First-principles data

WC run on HfWO4, (010)-cut slab, ~10 Å slab cut parallel to {110} of the tetragonal parent structure, with S occupying the outermost O sites finished: density of states within about 0.2 eV of the Fermi level = 0.590 states/eV per atom
DFT (PBEsol) run on Ti2N2O (space group Cmc21) finished: volume = 16.2 Å³ per atom
rev-vdW-DF2 run on GeSi7C4 (space group P3m1, no. 156), neutral vacancy on the Si sublattice (V_Si) (site 6 of 7), 36-atom supercell, referenced to the pure elements (remark: doubtful) finished: defect formation energy = -1.98 eV
HSE06@PBE run on CaMoO4, (001) film, about 8 Å thick, with Se for the outermost O finished: computed smallest direct gap = 2.079 eV
B3LYP run on Ba2GaTaO6 (space group Fm-3m, no. 225) finished: computed widest gap near the Fermi level = 5.819 eV, computed gap between filled and empty levels = 5.819 eV
PET-OMat-S+D3(BJ) (machine-learned potential) run on W3MoSSe7 (space group P3m1, no. 156), neutral vacancy on the Se sublattice (V_Se) (site 2 of 7), 36-atom supercell, referenced to the pure elements finished: defect formation energy = 3.35 eV
PBE+D3 run on GaAl2P3 (space group Imm2, no. 44) finished: bulk modulus = 85 GPa
DFT (PBE) run on YSc2In2N5 (space group C2/m, no. 12), (100) slab, slab thickness = 14.2 Å finished: surface energy = 1.99 J/m²